Simulation summary

With r2SCAN+rVV10, we obtain for a surface O atom (bonded to 3 Al, and to S of the adsorbate; 0.1 Å below the adsorbate-free surface's top heavy atom) beside reacted SF4 (split into F3S (on O) and F (on Al)) on clean α-Al2O3(0001) (0.73 nm⁻² coverage) (remark: other products may be lower) a shortest O–Al bond length of 1.79 Å, an O-Al bond length (max) of 1.98 Å and an O–S(ads) bond length of 2.10 Å.